Calculated properties

r²SCAN+rVV10 run on Br adsorbed on clean Cu(110), coverage 5.6 nm⁻², 0.72 nm² cell (remark: from a provisional projection) finished: ICOHP(Br-Cu), mean for added Br bonded to 2 Cu = -1.84 eV, avg. Br-Cu bond order from ICOBI, added Br on 2 Cu = 0.28